Simulation summary

When the (100) face of Fe2CoNi [Pmma, orthorhombic] (t_film = 7.0 Å) is calculated with GGA-PBEsol, the surface energy σ is 2.76 J/m2.
We ran GGA-PBE on a gallium dopant on a silicon site (Ga_{Si}) in SrSi2 [P4_332, cubic] (1 out of 16) (remark: doubtful: it includes the strain energy of another functional's geometry) and found that its ΔE_sub is -0.21 eV.
When the neutral oxygen vacancy (V_{O}) (4-fold site) in La2O3 [C2/m, monoclinic] (-2.4% biaxial strain in the (10-10) plane, 30-atom supercell) is calculated with DFT-LDA, the average outward displacement of the defect's nearest neighbors is 0.064 angstrom and the largest displacement magnitude among host-lattice atoms is 0.105 angstrom.
When layered hexagonal AlN is calculated with GGA-PBE, the a-axis length is 3.316 angstrom, the unit-cell edge length c is 4.200 angstrom, the D_calc is 3.405 g cm⁻³, the mean distance to the closest neighbouring atom is 1.914 angstrom and the smallest interatomic separation is 1.914 angstrom. In experiments on AlN (P63mc), the density is 3.3 g/cm³ (ceramic, AlN > 97%).
We ran GGA-PBE on RuCoNi2Si8 [Cmmm, orthorhombic] and found that its N(E) within ~0.4 eV of EF is 0.275 states/eV per atom.
We ran GGA-PBE on KMnS2 [C2/c, monoclinic] and found that its ΔHf is -0.90 eV atom⁻¹.
We ran r²SCAN on ordered Sn0.5Ge0.5PbSe2 [P4/mmm, tetragonal] and found that its ΔHf is -0.43 eV atom⁻¹.
We ran MACE-MPA-0 (machine-learned potential) on the (100) face of TiMoCu2 [Pmn2_1, orthorhombic] (t_film = 8.8 Å) and found that its surface energy σ is 1.70 J/m2.